DFT results

## gas-phase dissociative electron attachment e⁻ + In(OMe)3 → In(OMe)2⁻ + OCH3
CCSD(T)//ωB97X-D3(BJ) results
remark: not checked against measurements
thermochemical threshold at 0 K: 0.34 eV

## gas-phase negative ion formation via e⁻ + BClI2 → BClI⁻ + I
ωB97M-V//ωB97X-D3(BJ) results
remark: not checked against measurements
thermochemical threshold at 0 K: 1.61 eV

## reaction V(SiH3)3(g) + e⁻ → V(SiH3)2⁻(g) + SiH3(g)
ωB97M-V//ωB97X-D3(BJ) results
remark: not checked against measurements
thermochemical threshold at 0 K: -0.40 eV

## electron-induced dipolar dissociation of gaseous WSCl3 into S⁻ and WCl3⁺
PBE0-D3(BJ)//ωB97X-D3(BJ) results
remark: not checked against measurements; a ground state's spin is unsure
thermochemical threshold at 0 K: 11.06 eV

## the gas-phase dissociative ionization e⁻ + IrO2H2 → Ir(O)H2⁺ + O + 2 e⁻
r2SCAN-D4//ωB97X-D3(BJ) results
remark: not checked against measurements
thermochemical threshold at 0 K: 14.24 eV

## gas-phase ion-pair formation e⁻ + GaMeEt → GaMe⁺ + C2H5⁻ + e⁻
ωB97M-V//ωB97X-D3(BJ) results
remark: not checked against measurements
thermochemical threshold at 0 K: 9.21 eV

## gas-phase electron-impact dissociative ionization RuHF + e⁻ → H⁺ + RuF + 2e⁻
r2SCAN-D4//ωB97X-D3(BJ) results
remark: not checked against measurements; a ground state's spin is unsure
thermochemical threshold at 0 K: 16.47 eV

## gas-phase reaction e + B(SiH3) → B⁺ + SiH3 + 2e
ωB97M-V//ωB97X-D3(BJ) results
remark: not checked against measurements; a structure keeps a stray imaginary mode
thermochemical threshold at 0 K: 10.83 eV